Simulation summary

Zr2Ti4Ga3N3 (C2/c)
functional: DFT-r2SCAN
formation enthalpy: -1.3 eV per atom

Mg3Pd2Ga7 (R-3m)
functional: DFT-r2SCAN
formation enthalpy: -0.2 eV per atom